crystal, space group, system, theory, substitution energy [eV]
HfTi2SnS8, "P3m1, trigonal", "P_S center (site 6 of 8), substitution level 1/24", PET-OMat-S+D3(BJ) (machine-learned potential), 2.15